First-principles data

KSnAs in P6₃mc / DFT-r2SCAN / computed least direct gap 0.71 eV